Simulation summary

Task: estimate the r²SCAN with a full core hole result for an O atom (neighbours Ga at 1.75 Å (which has 3 O), Zn at 1.89 Å (4 O), Zn at 1.91 Å (4 O); 3.47 Å from the defect) at an O vacancy (charge +2; the missing O was bonded to 2 Ga and 1 Zn; nearest metals Zn at 2.0 Å, Ga at 2.2 Å, Ga at 2.9 Å, Zn at 3.3 Å and Ga at 3.5 Å) in a-Ga-Zn-O (cation ratio Ga:Zn = 1:1) (smeared by 1 eV, energy axis anchored to the peak position measured for ZnO) (remark: such values missed their lab check; a learned potential made the glass).
Answer: oxygen K-edge photoabsorption onset (defined by σ reaching 0.25 Mb) 531.50 eV, O K-edge XAS centroid (528–548 eV) 538.77 eV, photon energy of the 1st of 4 absorption maxima at the oxygen K edge 531.9 eV, O K-edge absorption peak energy (2nd of 4 peaks) 534.1 eV, O K-edge photoabsorption peak location (no. 3 of 4) 536.3 eV and energy of the 4th of 4 peaks in the oxygen K-edge X-ray absorption spectrum 543.6 eV

Task: estimate the LAK with a full core hole on r²SCAN geometries result for an O atom (neighbours Ga at 1.94 Å (which has 5 O), Zn at 1.94 Å (4 O), In at 2.03 Å (5 O)) in amorphous 3:2:1 indium-gallium-zinc oxide (quenched sample no. 3, free of defects, convolved with a 1 eV broadening function, energies calibrated on the observed peak of ZnO) (remark: such values missed their lab check; a learned potential made the glass).
Answer: oxygen K-edge photoabsorption onset (defined by σ reaching 0.25 Mb) 531.44 eV, O K-edge XAS centroid (528–548 eV) 538.77 eV, photon energy of the 1st of 2 absorption maxima at the oxygen K edge 534.2 eV and O K-edge absorption peak energy (2nd of 2 peaks) 536.6 eV

Q: What does r²SCAN with a full core hole give for an O atom (neighbours Zn at 1.91 Å (which has 4 O), Zn at 1.99 Å (4 O), Zn at 2.02 Å (5 O), Zn at 2.03 Å (4 O); 3.3 Å from the defect) at an O vacancy (charge 0; the missing O was bonded to 2 Ga and 1 Zn; nearest metals Ga at 1.3 Å, Ga at 1.5 Å, Zn at 2.6 Å, Zn at 3.1 Å and Zn at 3.1 Å) in a-Ga-Zn-O (cation ratio Ga:Zn = 1:5) (smeared by 1 eV, energy axis anchored to the peak position measured for ZnO) (remark: such values missed their lab check; a learned potential made the glass)?
A: The oxygen K-edge photoabsorption onset (defined by σ reaching 0.25 Mb) is 532.33 eV, the O K-edge XAS centroid (528–548 eV) is 538.71 eV, the photon energy of the 1st of 2 absorption maxima at the oxygen K edge is 535.0 eV and the O K-edge absorption peak energy (2nd of 2 peaks) is 545.8 eV.

Q: What does LAK with a full core hole on r²SCAN geometries give for an O atom (neighbours Ga at 1.84 Å (which has 4 O), Ga at 1.94 Å (5 O), Zn at 2.03 Å (5 O), Zn at 2.15 Å (5 O)) in amorphous Ga-Zn oxide (Ga:Zn = 2:1) (defect-free, quenched sample 2, 1 eV broadening, energy scale calibrated to ZnO's measured peak) (remark: such values missed their lab check; a learned potential made the glass)?
A: The oxygen K-edge photoabsorption onset (defined by σ reaching 0.25 Mb) is 532.77 eV, the O K-edge XAS centroid (528–548 eV) is 539.07 eV, the photon energy of the 1st of 3 absorption maxima at the oxygen K edge is 534.9 eV, the O K-edge absorption peak energy (2nd of 3 peaks) is 537.4 eV and the O K-edge photoabsorption peak location (no. 3 of 3) is 541.4 eV.

Task: estimate the LAK with a full core hole on r²SCAN geometries result for an O atom (neighbours Ga at 1.93 Å (which has 5 O), Ga at 1.99 Å (5 O), Ga at 2.03 Å (4 O), In at 2.28 Å (5 O); 2.35 Å from the defect) at an O vacancy (charge 0; the missing O was bonded to 1 In and 2 Ga; nearest metals Ga at 1.6 Å, Ga at 1.8 Å, In at 2.5 Å, Ga at 3.0 Å and Zn at 3.2 Å) in amorphous 1:3:2 indium-gallium-zinc oxide (smeared by 1 eV, energy axis anchored to the peak position measured for ZnO) (remark: such values missed their lab check; a learned potential made the glass).
Answer: oxygen K-edge photoabsorption onset (defined by σ reaching 0.25 Mb) 532.11 eV, O K-edge XAS centroid (528–548 eV) 539.09 eV, photon energy of the 1st of 2 absorption maxima at the oxygen K edge 534.2 eV and O K-edge absorption peak energy (2nd of 2 peaks) 543.4 eV

Task: estimate the LAK with a full core hole on r²SCAN geometries result for an O atom (neighbours Ga at 1.87 Å (which has 4 O), Ga at 1.87 Å (4 O), Zn at 1.92 Å (4 O)) in amorphous 1:1:2 indium-gallium-zinc oxide (quenched structure 7 without defects, reorganized into a lower-energy form, spectrum broadened by 1 eV, energy scale aligned using the measured ZnO peak) (remark: such values missed their lab check; a learned potential made the glass).
Answer: oxygen K-edge photoabsorption onset (defined by σ reaching 0.25 Mb) 532.40 eV, O K-edge XAS centroid (528–548 eV) 538.52 eV, photon energy of the 1st of 2 absorption maxima at the oxygen K edge 536.2 eV and O K-edge absorption peak energy (2nd of 2 peaks) 539.3 eV

Task: estimate the LAK with a full core hole on r²SCAN geometries result for an O atom (of a hydroxyl; neighbours In at 2.20 Å (which has 6 O), In at 2.23 Å (6 O), In at 2.29 Å (6 O); H at 0.995 Å; 1.0 Å from the defect) at interstitial H (charge +1; as a hydroxyl; nearest metals In at 2.6 Å, In at 2.7 Å, In at 2.7 Å, In at 2.8 Å and In at 3.0 Å) in a-In-Zn-O (cation ratio In:Zn = 5:1) (smeared by 1 eV, energy axis anchored to the peak position measured for ZnO) (remark: such values missed their lab check; a learned potential made the glass).
Answer: oxygen K-edge photoabsorption onset (defined by σ reaching 0.25 Mb) 533.55 eV, O K-edge XAS centroid (528–548 eV) 539.15 eV, photon energy of the 1st of 2 absorption maxima at the oxygen K edge 535.2 eV and O K-edge absorption peak energy (2nd of 2 peaks) 539.2 eV

Q: What does r²SCAN with half a core hole give for an O atom (neighbours Zn at 1.97 Å (which has 4 O), In at 2.10 Å (6 O), In at 2.14 Å (5 O), In at 2.40 Å (6 O)) in a-In-Zn-O (cation ratio In:Zn = 1:2) (quenched sample no. 1, free of defects, convolved with a 1 eV broadening function, energies calibrated on the observed peak of ZnO) (remark: such values missed their lab check; a learned potential made the glass)?
A: The oxygen K-edge photoabsorption onset (defined by σ reaching 0.25 Mb) is 531.61 eV, the O K-edge XAS centroid (528–548 eV) is 538.63 eV, the photon energy of the 1st of 4 absorption maxima at the oxygen K edge is 533.5 eV, the O K-edge absorption peak energy (2nd of 4 peaks) is 537.0 eV, the O K-edge photoabsorption peak location (no. 3 of 4) is 539.5 eV and the energy of the 4th of 4 peaks in the oxygen K-edge X-ray absorption spectrum is 544.3 eV.

Q: What does r²SCAN with half a core hole give for an O atom (of a hydroxyl; neighbours In at 2.12 Å (which has 5 O), Zn at 2.17 Å (5 O), In at 2.37 Å (6 O); H at 0.973 Å; 0.97 Å from the defect) at interstitial H (charge +1; as a hydroxyl; nearest metals Ga at 2.6 Å, Zn at 2.7 Å, In at 2.7 Å, In at 3.0 Å and In at 3.0 Å) in amorphous InGaZnO4 (cooled at 270 K/ps) (1 eV broadening, energy scale calibrated to ZnO's measured peak) (remark: such values missed their lab check; a learned potential made the glass; includes a lasting rearrangement of the glass)?
A: The oxygen K-edge photoabsorption onset (defined by σ reaching 0.25 Mb) is 532.97 eV, the O K-edge XAS centroid (528–548 eV) is 539.97 eV, the photon energy of the 1st of 3 absorption maxima at the oxygen K edge is 535.1 eV, the O K-edge absorption peak energy (2nd of 3 peaks) is 538.2 eV and the O K-edge photoabsorption peak location (no. 3 of 3) is 545.8 eV.

Task: estimate the r²SCAN with a full core hole result for an O atom (of a hydroxyl; neighbours Zn at 1.97 Å (which has 4 O), Zn at 2.07 Å (4 O), In at 2.27 Å (5 O); H at 0.969 Å; 0.97 Å from the defect) at interstitial H (charge +1; as a hydroxyl; nearest metals Zn at 2.4 Å, Zn at 2.5 Å, Zn at 2.7 Å, In at 2.8 Å and Zn at 3.0 Å) in amorphous In-Zn oxide (In:Zn = 1:3) (1 eV broadening, energy scale calibrated to ZnO's measured peak) (remark: such values missed their lab check; a learned potential made the glass).
Answer: oxygen K-edge photoabsorption onset (defined by σ reaching 0.25 Mb) 533.43 eV, O K-edge XAS centroid (528–548 eV) 539.32 eV, photon energy of the 1st of 3 absorption maxima at the oxygen K edge 535.8 eV, O K-edge absorption peak energy (2nd of 3 peaks) 538.5 eV and O K-edge photoabsorption peak location (no. 3 of 3) 545.0 eV

Task: estimate the r²SCAN with a full core hole result for an O atom (neighbours Zn at 1.97 Å (which has 4 O), In at 2.11 Å (4 O), In at 2.17 Å (6 O); 2.33 Å from the defect) at an O vacancy (charge +2; the missing O was bonded to 3 In and 1 Zn; nearest metals In at 2.1 Å, In at 2.2 Å, Zn at 2.3 Å, In at 2.7 Å and Zn at 3.2 Å) in a-In-Zn-O (cation ratio In:Zn = 2:1) (smeared by 1 eV, energy axis anchored to the peak position measured for ZnO) (remark: such values missed their lab check; a learned potential made the glass; includes a lasting rearrangement of the glass).
Answer: oxygen K-edge photoabsorption onset (defined by σ reaching 0.25 Mb) 531.01 eV, O K-edge XAS centroid (528–548 eV) 537.94 eV, photon energy of the 1st of 5 absorption maxima at the oxygen K edge 532.6 eV, O K-edge absorption peak energy (2nd of 5 peaks) 536.1 eV, O K-edge photoabsorption peak location (no. 3 of 5) 537.7 eV and energy of the 4th of 5 peaks in the oxygen K-edge X-ray absorption spectrum 540.1 eV

Task: estimate the r²SCAN with half a core hole result for an O atom (neighbours Ga at 1.81 Å (which has 4 O), Ga at 1.85 Å (4 O), Ga at 1.97 Å (5 O)) in a-In-Ga-O (cation ratio In:Ga = 1:5) (quenched sample no. 1, free of defects, convolved with a 1 eV broadening function, energies calibrated on the observed peak of ZnO) (remark: such values missed their lab check; a learned potential made the glass).
Answer: oxygen K-edge photoabsorption onset (defined by σ reaching 0.25 Mb) 533.41 eV, O K-edge XAS centroid (528–548 eV) 539.30 eV, photon energy of the 1st of 2 absorption maxima at the oxygen K edge 537.0 eV and O K-edge absorption peak energy (2nd of 2 peaks) 544.8 eV

Q: What does r²SCAN with half a core hole give for an O atom (neighbours Ga at 1.92 Å (which has 4 O), Zn at 1.95 Å (4 O), Ga at 2.00 Å (5 O), Ga at 2.01 Å (4 O); 2.87 Å from the defect) at an O vacancy (charge 0; the missing O was bonded to 2 Ga; nearest metals Ga at 1.7 Å, Ga at 1.7 Å, Zn at 2.7 Å, Ga at 2.9 Å and Zn at 3.1 Å) in amorphous 1:4:1 indium-gallium-zinc oxide (smeared by 1 eV, energy axis anchored to the peak position measured for ZnO) (remark: such values missed their lab check; a learned potential made the glass)?
A: The oxygen K-edge photoabsorption onset (defined by σ reaching 0.25 Mb) is 532.72 eV, the O K-edge XAS centroid (528–548 eV) is 539.44 eV, the photon energy of the 1st of 2 absorption maxima at the oxygen K edge is 535.1 eV and the O K-edge absorption peak energy (2nd of 2 peaks) is 539.8 eV.

Task: estimate the r²SCAN with a full core hole result for an O atom (neighbours Ga at 1.87 Å (which has 4 O), Ga at 1.94 Å (4 O), Zn at 2.02 Å (4 O), In at 2.28 Å (6 O)) in amorphous 1:3:6 indium-gallium-zinc oxide (quenched sample no. 6, free of defects, convolved with a 1 eV broadening function, energies calibrated on the observed peak of ZnO) (remark: such values missed their lab check; a learned potential made the glass).
Answer: oxygen K-edge photoabsorption onset (defined by σ reaching 0.25 Mb) 532.84 eV, O K-edge XAS centroid (528–548 eV) 538.76 eV, photon energy of the 1st of 2 absorption maxima at the oxygen K edge 534.5 eV and O K-edge absorption peak energy (2nd of 2 peaks) 538.0 eV

Q: What does LAK with a full core hole on r²SCAN geometries give for an O atom (neighbours In at 2.14 Å (which has 6 O), In at 2.20 Å (6 O), In at 2.20 Å (5 O), In at 2.24 Å (6 O)) in amorphous 3:1:1 indium-gallium-zinc oxide (quenched sample no. 6, free of defects, convolved with a 1 eV broadening function, energies calibrated on the observed peak of ZnO) (remark: such values missed their lab check; a learned potential made the glass)?
A: The oxygen K-edge photoabsorption onset (defined by σ reaching 0.25 Mb) is 531.85 eV, the O K-edge XAS centroid (528–548 eV) is 537.91 eV, the photon energy of the 1st of 3 absorption maxima at the oxygen K edge is 533.6 eV, the O K-edge absorption peak energy (2nd of 3 peaks) is 536.3 eV and the O K-edge photoabsorption peak location (no. 3 of 3) is 538.6 eV.

Q: What does LAK with a full core hole on r²SCAN geometries give for an O atom (of a hydroxyl; neighbours In at 2.09 Å (which has 7 O), In at 2.19 Å (6 O), In at 2.36 Å (6 O); H at 1.006 Å; 1.01 Å from the defect) at interstitial H (charge +1; as a hydroxyl; nearest metals In at 2.3 Å, In at 2.5 Å, In at 2.8 Å, In at 2.8 Å and In at 2.8 Å) in a-In-Ga-O (cation ratio In:Ga = 2:1) (smeared by 1 eV, energy axis anchored to the peak position measured for ZnO) (remark: such values missed their lab check; a learned potential made the glass)?
A: The oxygen K-edge photoabsorption onset (defined by σ reaching 0.25 Mb) is 533.30 eV, the O K-edge XAS centroid (528–548 eV) is 539.82 eV, the photon energy of the 1st of 3 absorption maxima at the oxygen K edge is 534.7 eV, the O K-edge absorption peak energy (2nd of 3 peaks) is 539.1 eV and the O K-edge photoabsorption peak location (no. 3 of 3) is 540.8 eV.